Computed values

tetragonal TeO2 [I41/a] | DFT-HSE06 | theoretical band gap: 3.38 eV; vs observed: TeO2 (amorphous): optical gap 3.79 eV (UV optical absorption)
cubic Mg4Se3S [P-43m] | r2SCAN+rVV10 | theoretical band gap: 3.37 eV
trigonal SnSb2I2 [P-3m1] | DFT-HSE06 | theoretical band gap: 0.85 eV
orthorhombic Cu2ThUN2Se2 [Pmma] | DFT-HSE06 | theoretical band gap: 1.74 eV